Simulation summary

| crystal | symmetry | functional | remark | ΔEf [eV per atom] | measured |
|---|---|---|---|---|---|
| ordered YSi₀.₅Ge₁.₅ | C222₁, no. 20 | r2SCAN | - | -0.56 | - |
| TaTiZn₄ | Pmmm, no. 47 | SevenNet-l3i5 (machine-learned potential) | - | -0.14 | - |
| ordered Ga₀.₇₅Al₀.₂₅As₀.₂₅Sb₀.₇₅ | Pmm2, no. 25 | LDA | - | -0.17 | - |
| aluminium antimonide | - | PBEsol | - | -0.11 | formation enthalpy = -50.2 kJ/mol (zincblende, 300 K) |
| SrRh₃Ga₂ | P6/mmm, no. 191 | r2SCAN | - | -0.70 | - |
| Ca₂SnSe₄ | Pbam, no. 55 | HSE06 | - | -1.38 | - |
| V₄In₃ | P6/mmm, no. 191 | MS0 | not the ground state; doubtful | 0.43 | - |
| Ba₂Ga₃Si | P6̄m2, no. 187 | PBEsol | - | -0.49 | - |